Calculated properties

HSE06 run on B1 PbSe, I at the Se position finished: distance from the I atom to its nearest neighbour, Pb (charge +1) = 3.29 Å, displacement of the I atom from the lattice site (charge +1) = 0.00 Å